{"formula": "4H-silicon carbide", "case": "vanadium substitutional on Si next to a C vacancy, 4H polytype, charge +2, spin 1/2, on the hexagonal site of C and the quasi-cubic site of Si, about Cs symmetry, nucleus: Si with 4 C at 1.88 to 1.91 Å, 3.31 Å from the atom with the most spin", "xc": "PBEsol on HSE06 geometries", "remark": "the isotropic part lacks core polarization", "A_iso(²⁹Si) [MHz]": -28.9, "A_dip(²⁹Si) (A∥ = A_iso + 2A_dip) [MHz]": -1.87}
{"formula": "amorphous In-Zn oxide (In:Zn = 1:1)", "case": "In atom (neighbours O at 2.08, 2.09, 2.12 and 2.35 Å; H at 1.91 Å; nearest metal Zn at 3.03 Å; 1.91 Å from the defect) at an O vacancy holding one H (charge 0; as H on metal; the missing O was bonded to 1 In and 2 Zn; nearest metals Zn at 1.6 Å, In at 2.1 Å, Zn at 2.3 Å, In at 2.9 Å and Zn at 3.4 Å)", "xc": "LAK on r²SCAN geometries", "remark": "not checked against measurements; a learned potential made the glass; the isotropic part lacks core polarization; this form is never the stable one in HSE06", "isotropic hyperfine interaction with the indium-115 nucleus [MHz]": 185, "smallest-magnitude eigenvalue of the In-115 hyperfine matrix [MHz]": 174, "intermediate-magnitude principal value of the ¹¹⁵In hyperfine tensor [MHz]": 175, "¹¹⁵In A-tensor principal value (largest by absolute value) [MHz]": 205}
{"formula": "O2* → 2 O* on Rh(111) with 2.5 nm⁻² of preadsorbed Me-amd", "case": "1.57 nm² cell, Me-amd: N,N'-dimethylacetamidinate", "xc": "rev-vdW-DF2", "remark": "this method missed its lab check on clean surfaces' barriers", "forward activation barrier from the adsorbed reactant [eV]": 0.06, "reverse barrier referenced to the products adsorbed separately [eV]": 2.60}
{"formula": "H3PO4-induced splitting of ScF2(H2O)-NHSc(OH)2(H2O) (ScN model cluster) at its Sc–N bond under aqueous conditions", "case": "3 added explicit waters, c(etchant) = 1 mol/L, via initial addition of the new group to the metal", "xc": "PBE0-D3(BJ)/SMD//B3LYP-D4", "remark": "this method missed its lab check; the change with temperature is unreliable; the metal has fewer neighbors than in many solids, so may react far more easily than its film; the metal may hold too few waters; ωB97M-V's barriers on metals are below measured ones; forms with a further bridge, which can be much lower, were left out", "lg(k/s⁻¹) per bond from Eyring theory at 80 °C and c(etchant) = 1 mol/L": 4.5, "lg(k/s⁻¹) per bond from Eyring theory at 160 °C and c(etchant) = 1 mol/L": 6.1}
{"formula": "dissociation of adsorbed Ru(acac)2(CO)2 into Ru(CH3C(O)CHC(CH2)O)(acac)(CO)2* and H* over Ru(10-15) at a precoverage of 5.9 CO per nm²", "case": "1.69 nm² cell, acac: acetylacetonate", "xc": "optB88-vdW//rev-vdW-DF2", "remark": "the same calculation in rev-vdW-DF2 missed its lab check on clean surfaces' barriers; it binds differently on the clean surface", "ΔEa,app (covered − clean), with gas-phase reference states [eV]": 0.87}
{"formula": "polar orthorhombic (Pca21) ZrO2 with Er on 6.25% of the cation sites and compensating vacancies on 1.56% of the O sites", "case": "(001) film at 0% biaxial strain, one quasi-random Zr30Er2O63 cell, uniform polarization reversal with the polar and spacer layers swapping roles", "xc": "r²SCAN", "remark": "the same calculation in r2SCAN+rVV10 missed its lab check; real films switch at far lower fields", "ideal coercive field from the steepest point of the switching energy profile, forward [MV/cm]": 7.4, "theoretical intrinsic coercivity from the steepest slope of the polarization-reversal path, backward [MV/cm]": 5.4}
{"formula": "otherwise H-covered Si(110)", "case": "gain peak (mostly the symmetric C-H stretch of CH3 bonded to Si) in the infrared difference spectrum (after less before, reacting groups only, field normal to the surface, 20 cm-1 line width) of the step SiH3CH3(g) → SiH2CH3* + H* (at two bonded surface atoms (bare Si and bare Si)), 1.3 nm² cell", "xc": "r²SCAN+rVV10", "remark": "not checked against measurements; the product may have lower forms", "increase in infrared intensity per cell (equivalent single line of the same height) [km/mol]": 1.9}
{"formula": "rhenium (Re)", "sg": "P63/mmc, no. 194", "case": "free-standing wire, 0.74 nm across and running along [2-1-10],, 8-atom repeat unit, axial transport at 300 K", "xc": "RPBE on rescaled r²SCAN geometries", "remark": "not checked against measurements; partly reconstructed from the ideal cut", "conductance in the ballistic limit [G₀]": 7.26, "area-specific ballistic conductance G_bal/A [×10¹⁵ S/m²]": 1.30, "specific ballistic conductance (G/A) divided by its bulk value": 1.18, "electrical conductivity normalized to the bulk value for the same constant relaxation time": 1.12}
{"formula": "gaseous HfI(NMe2)3", "case": "name: tris(dimethylamido)iodohafnium", "xc": "binary-encounter-Bethe (BEB) theory on G0W0 levels//ωB97X-D3(BJ)", "remark": "not checked against measurements", "peak electron-impact TICS [Å²]": 36.5, "electron energy at the ionization cross section maximum [eV]": 68}
{"formula": "ordered Hf0.5Zr0.5O2", "sg": "Pc, no. 7", "case": "Sc_Hf-H_i complex, polar orthorhombic phase, Hf and Zr in alternate (001) planes, charge -1, spin 1/2, about C1 symmetry, nucleus: Zr with 7 O at 2.06 to 2.30 Å, with the most spin", "xc": "PBEsol on HSE06 geometries", "remark": "not checked against measurements; this charge is never the stable one", "e²qQ/h (⁹¹Zr) [MHz]": 25.6}
{"formula": "amorphous SiOₓ with x = 1.5 (modelled as Si44O66)", "case": "reaction Si-O + NH3 → Si-NH2 + H-O of one molecule with one Si-O bond, lowest found in a search over such bonds", "xc": "r²SCAN on r²SCAN+rVV10 geometries", "remark": "barely checked against measurements; the glass is a bond-switching model; probably about 0.2 eV too low, to judge by coupled cluster on molecules", "ETS (vs. free gas + empty glass) [eV]": 0.79}
{"formula": "Cu-on-In substitutional defect near the amorphous HfO2/amorphous In2O3 heterointerface", "case": "3.2 Å deep in a-In2O3, measured from interface 1", "xc": "TASK", "remark": "one site in one model; shallow levels aren't counted; includes a wider rearrangement of the stack", "equilibrium charge state for EF = E_VBM of a-In2O3 [e]": 3, "q at EF = E_CBM of amorphous In2O3 [e]": -1}
{"formula": "amorphous gallium-zinc oxide (1:1 Ga:Zn)", "case": "O atom (neighbours Ga at 1.89 Å (which has 4 O), Ga at 1.89 Å (4 O), Zn at 2.09 Å (5 O), Zn at 2.16 Å (4 O)), no defects, quench #5, broadening = 1 eV, energy calibrated to expt. ZnO peak", "xc": "LAK with a full core hole on r²SCAN geometries", "remark": "such values missed their lab check; a learned potential made the glass", "oxygen K-edge photoabsorption onset (defined by σ reaching 0.25 Mb) [eV]": 533.05, "absorption-weighted mean photon energy ⟨E⟩ at the O K edge from 528 to 548 eV [eV]": 538.51, "position of the 1st of 2 absorption peaks at the O K edge [eV]": 535.2, "energy of the 2nd of 2 maxima in the oxygen K-edge X-ray absorption spectrum [eV]": 544.2}
{"formula": "amorphous phase of Nb2O5", "case": "reaction Nb-O + NH3 → Nb-NH2 + H-O of one molecule with one Nb-O bond, for one 3.39 Å Nb–O bond chosen for its low-energy transition state, attacked Nb coordinated by 5 O, leaving O by 2 Nb, Nb–O–Nb angles 113° and 134° to that bond", "xc": "rev-vdW-DF2 on r²SCAN+rVV10 geometries", "remark": "not checked against measurements; a learned potential made the glass; other bonds change too; the search is unsure in glasses with a metal; counted from a lower form of the glass", "initial-state energy (molecule next to the bond) referenced to the free gas and the bare glass [eV]": -0.94}
{"formula": "GaF3(01-12) at its fivefold site", "case": "reaction Ga(OH)* + F* + H2O(g) → Ga(OH)2* + HF(g) at a top Ga atom (originally bonded to 5 F), 2.01 nm² slab cell", "xc": "RPBE//r²SCAN+rVV10", "remark": "not checked against measurements", "ligand-uptake reaction energy [eV]": 0.06}
{"formula": "Nb on Ta's site in amorphous Ta50N32O18", "case": "mean over sites", "xc": "r²SCAN", "remark": "not checked against measurements; a learned potential made the glass", "substitutional formation energy referenced to bulk Nb and bulk Ta [eV]": -0.13}
{"formula": "tantalum nitride (TaN)", "sg": "P-6m2, no. 187", "case": "Fe_N defect, rich limits from the elemental reference phases or the onset of spontaneous vacancy formation, neglecting secondary compound phases", "xc": "PBEsol on r²SCAN geometries", "remark": "not checked against measurements; may not be converged with the cell's size", "Fe impurity formation energy in the Ta-rich limit, referenced to bulk Fe [eV]": 6.38, "Fe impurity formation energy in the N-rich limit, referenced to bulk Fe [eV]": 9.05}
{"formula": "the aqueous cleavage of the B-O bond of B(OH)2-OSi(OH)3 (a cluster model of borosilicate glass) by water", "case": "1 further explicit water, in pure water, associative path", "xc": "PBE0-D3(BJ)/SMD//B3LYP-D4", "remark": "this method missed its lab check", "Gibbs free energy barrier at 25 °C (largest rise from the reactants or any preceding minimum) [kJ/mol]": 77.1, "lg(k/s⁻¹) per bond from Eyring theory in pure H2O at 25 °C": -0.7}
{"formula": "α-quartz SiO2(0001) surface with 9.7 geminal OH groups per nm²", "case": "etch step (*O)SiF3 + HCl(g) + NH3(g) → *OH + NH3(g) + SiClF3(g) (HCl breaking the last Si-O back bond, with NH3 as the proton's relay; once the site has reacted with 1 HF), A_cell = 1.44 nm²", "xc": "r²SCAN+rVV10", "remark": "a proton is already shared or passed in the adsorbed state", "zero-point contribution to the pre-reaction co-adsorption energy of the two molecules [eV]": 0.28}
{"formula": "a-InGaZnO (In:Ga:Zn = 5:1:6)", "case": "Ga atom (with a share of the trapped electrons; neighbours O at 1.87, 1.93 and 2.10 Å; H at 1.82 Å; nearest metal In at 2.77 Å; 1.59 Å from the defect) at an O vacancy holding one H (charge -1; as H on metal; the missing O was bonded to 2 In and 1 Ga; nearest metals Ga at 1.6 Å, In at 1.7 Å, In at 2.4 Å, Zn at 3.3 Å and Zn at 3.7 Å)", "xc": "r²SCAN ΔSCF", "remark": "not checked against measurements; a learned potential made the glass; it may ionize in a larger cell; metals trap two of the electrons, and in HSE06 such forms are almost never as stable as charge +1; without the cell's charged background, about 0.2 eV higher per unit of positive charge", "Ga 2p core-level binding energy shift relative to the Ga average in the defect-free film [eV]": -0.48}
{"formula": "the aqueous oxidation of the Ge-Si bond of Ge(OSiH3)2(SiH3)-SiH3 (a cluster model of SiGe under its native oxide) by H2O2", "case": "3 further explicit waters, etchant at 1 mol/L, multistep oxidation", "xc": "B3LYP-D4/C-PCM", "remark": "this method missed its lab check; ωB97M-V's barriers for Ge and SiGe are far above those from measured etch rates", "Gibbs free energy at 25 °C of the upper point relative to the lower point (points taken from the ωB97M-V barrier) [kJ/mol]": 79.1}
{"formula": "cobalt (Co)", "sg": "P63/mmc, no. 194", "case": "Au replacing Co at the 1/3⟨11-20⟩(0001) edge dislocation, dislocation with 1/3⟨11-20⟩ Burgers vector on the (0001) slip plane, line parallel to ⟨1-100⟩, supercell length 8.7 Å per defect along the line", "xc": "RPBE", "distance between Au and its closest neighboring atom in the bulk [angstrom]": 2.58, "Löwdin atomic charge on Au (bulk) [e]": 0.33, "Hirshfeld magnetic moment of Au in the bulk [μ_B]": 0.10}
{"formula": "hexagonal La2O3", "sg": "P-3m1", "case": "vanadium (V, which isn't a vacancy) on La's site, net spin 0 μB at charge +2 and 1 μB at charge +1", "xc": "HISS", "remark": "the host also self-traps holes; such values missed their lab check", "emission linewidth at 0 K for hole capture by the +1 charge state [eV]": 0.56}
{"formula": "GaAs:Hg (F-43m, [Hg] = 1.4×10²¹ cm⁻³, 6.25% of the Ga sublattice)", "case": "periodically repeated neutral dopants, lattice constants fixed at the undoped r2SCAN values, no SOC", "xc": "TASK on r²SCAN geometries", "remark": "not checked against measurements", "number of mobile holes per impurity atom": 1}